Simulation summary

| Formula | Space group | System | Theory | Remark | Result |
|---|---|---|---|---|---|
| GeAsS$_{3}$ | #12 | - | evGW0@r²SCAN | doubtful | extinction coefficient at 589 nm 0.000 |
| Mo$_{3}$CrC$_{2}$N$_{2}$ | #187 | - | r²SCAN | doubtful: two programs disagree under PBEsol | extinction coefficient at 589 nm 3.699; extinction coefficient at 193 nm 2.315 |
| RbBrI$_{6}$ | #12 | on the lattice of CsBrI6 | HSE | doubtful | extinction coefficient at 589 nm 0.015 |
| AlIn$_{4}$P$_{4}$Sb | #44 | +3% biaxial strain in the (001) plane, other dimensions held | GGA-PBEsol | doubtful | extinction coefficient at 589 nm 1.055 |
| Al$_{4}$N$_{2}$AsSb | #115 | - | r²SCAN | - | extinction coefficient at 589 nm 0.908; refractive index at 193 nm 2.101; extinction coefficient at 193 nm 2.181 |
| Ga$_{3}$InAsSb$_{3}$ | #38 | on the lattice of InAl3AsSb3 | GGA-PBEsol | doubtful | extinction coefficient at 589 nm 1.839 |
| GaIn$_{5}$P$_{3}$Sb$_{3}$ | #25 | - | SCAN0 | doubtful | extinction coefficient at 589 nm 0.368 |
| LuYN$_{2}$ | #164 | at 8 GPa | MS1 | doubtful | extinction coefficient at 589 nm 0.843 |